one-shot HSE06 on r2SCAN+rVV10 orbitals and geometries predicts that an unsupported 6-cation-layer HfO2 (100) slab cleaved from the centrosymmetric orthorhombic Pbcn phase (indexed in a 4.9 × 5.7 × 5.2 Å basis, double-sided HF adsorption, 1 per side per 30 Å² cell) (remark: not checked against measurements) has a surface energy γ (mean of both faces, relative to the crystal and free HF at 0 K) of 0.6 J/m^2, an E_rel w.r.t. monoclinic P21/c bulk and HF(g) at 0 K of 252.6 meV per cation, a bulk energy of the parent phase with respect to monoclinic P21/c bulk of 65.4 meV per cation and a reaction energy per HF taken up by the bare film (negative if exothermic) of -2.490 eV.

rev-vdW-DF2//r2SCAN+rVV10 predicts that the etch reaction 1/2 Ga2O3(s) + 3 HCl(g) + 2 pyridine(g) → GaCl3(py)2(g) + 1.5 H2O(g) (py = pyridine) of bulk Ga2O3 (C2/m) (remark: only r2SCAN+rVV10 has a lab check's verdict) has a total reaction energy per atom removed of -2.11 eV.

ωB97X-D3(BJ) predicts that gaseous AlH(SMe) (name: hydrido(methanethiolato)aluminium) has a zero-point energy of 1.233 eV and a maximum harmonic vibrational wavenumber of 3180 1/cm.

ωB97M-V//r2SCAN+rVV10 predicts that HfCl4 adsorbed on a full inhibitor layer of CF3COOH (bound by CF3COOH + OH* → C2O2F3* + H2O; 3.4 per nm²) on non-crystalline SiO2 with 4.1 surface OH groups per square nanometer (lateral cell area: 1.45 nm²) (remark: not checked against measurements; one patch of a glass that a learned potential made; the slab has a lower form) has a molecular adsorption energy (negative if bound) of -0.79 eV.